First-principles data

crystal & theory & remark & result \\
\hline
monoclinic AlGa3N4(010) [wurtzite (11-20)] with a rhombohedral Ga2O3(01-12) overlayer & r2SCAN+rVV10 & - & work of separation 3.25 J/m²; shortest distance across 1.80 Å; interface dipole 0.199 eV \\
cubic KMgF3(100) with a rhombohedral CaCN2(01-12) overlayer & r2SCAN+rVV10 & - & work of separation 0.788 J/m²; shortest distance across 2.23 Å; interface dipole -0.238 eV \\
Fddd Sc2Se3(001) on R-3m RbLaO2(10-14), fit 3 & r2SCAN+rVV10 & - & work of separation 0.914 J/m²; shortest distance across 1.95 Å; interface dipole 3.06 eV \\
orthorhombic CaTiO3(010) with an orthorhombic antiperovskite Ba3GeO(010) overlayer & r2SCAN+rVV10 & - & work of separation 1.64 J/m²; shortest distance across 1.84 Å; interface dipole -1.95 eV \\
cubic TiN(100) with a tetragonal FeNi(101) overlayer & r2SCAN+rVV10 & - & work of separation 2.47 J/m²; shortest distance across 2.02 Å; contact potential 2.16 eV \\
Fm-3m Al(110) on Pmn21 Te2SO7(110), fit 3 & r2SCAN+rVV10 & this method failed a lab check: work of separation & work of separation 1.93 J/m² \\
fcc Ni(100) with a tetragonal Ta2Ni(101) overlayer, fit 2 & r2SCAN+rVV10 & - & work of separation 5.29 J/m²; shortest distance across 2.28 Å; contact potential -0.610 eV \\
Sb(0001)/Ti-terminated Ti3SiC2(0001) (312 MAX structure) interface & r2SCAN+rVV10 & - & work of separation 2.10 J/m²; contact angle 0 degrees; spacing 2.35 Å \\
Pbcn Mo2C(101) on Fm-3m Pd(110) & r2SCAN+rVV10 & - & work of separation 4.70 J/m²; shortest distance across 2.11 Å; contact potential -0.797 eV \\
Na(110)/Ta-terminated Ta2N(0001) (ε-Fe2N structure) interface & r2SCAN+rVV10 & - & work of separation 1.63 J/m²; work of adhesion (at most twice the metal's surface energy) 0.526 J/m²; contact angle 0 degrees; spacing 2.82 Å \\
cubic PrN(100) with a palmierite-type Sr3V2O8(01-12) overlayer & r2SCAN+rVV10 & - & work of separation 0.730 J/m²; shortest distance across 2.46 Å; interface dipole -0.506 eV \\
Fm-3m Pt(110) on Immm Sr2PdO3(001) & r2SCAN+rVV10 & this method failed a lab check: work of separation & work of separation 1.79 J/m² \\
hexagonal WC(10-10) with a L10 MnPt(001) overlayer & r2SCAN+rVV10 & - & work of separation 4.62 J/m²; shortest distance across 2.07 Å; contact potential -1.12 eV \\
P3112 V6C5(0001) on P63/mmc Ru(10-11) & r2SCAN+rVV10 & - & work of separation 5.84 J/m²; shortest distance across 1.88 Å; contact potential 0.454 eV \\
fcc Rh(111) with a fcc Pd(111) overlayer & r2SCAN+rVV10 & - & work of separation 4.34 J/m²; shortest distance across 2.71 Å; contact potential 0.168 eV \\
TiN(001)/Al-terminated Ti2AlC(0001) (211 MAX structure) interface & r2SCAN+rVV10 & - & work of separation 1.48 J/m²; work of adhesion (at most twice the metal's surface energy) 1.48 J/m²; contact angle 99.9 degrees; spacing 2.18 Å \\
cubic InP(110) with an orthorhombic YAlO3(100) overlayer & r2SCAN+rVV10 & - & work of separation 0.617 J/m²; shortest distance across 2.21 Å; interface dipole -0.648 eV \\
P63/mmc BN(0001) on F-43m CuI(110) & r2SCAN+rVV10 & - & work of separation 0.198 J/m²; shortest distance across 3.50 Å; interface dipole 0.0149 eV \\
Pm-3m FeNi3(100) on P4/mbm YB4(001) & r2SCAN+rVV10 & - & work of separation 4.57 J/m²; shortest distance across 1.96 Å; contact potential 0.0803 eV \\
Pm-3m ZrIr3(110) on Pm-3m CsPbF3(110) & r2SCAN+rVV10 & this method failed a lab check: work of separation & work of separation 1.45 J/m² \\
cubic GaN(110) with a rhombohedral RbSmSe2(10-14) overlayer & r2SCAN+rVV10 & - & work of separation 1.34 J/m²; shortest distance across 2.36 Å; interface dipole -1.50 eV \\
chalcopyrite CuAlTe2(110) with a SiC(110) [F-43m] overlayer & r2SCAN+rVV10 & - & work of separation 1.41 J/m²; shortest distance across 1.99 Å; interface dipole 0.382 eV \\
P42/mnm GeO2(110) on P-4m2 InGaSb2(100) [zincblende (110)] & r2SCAN+rVV10 & - & work of separation 1.07 J/m²; shortest distance across 1.95 Å; interface dipole 1.40 eV \\
cubic SrTiO3(110) with a cubic NiAl(110) overlayer & r2SCAN+rVV10 & this method failed a lab check: work of separation & work of separation 1.34 J/m² \\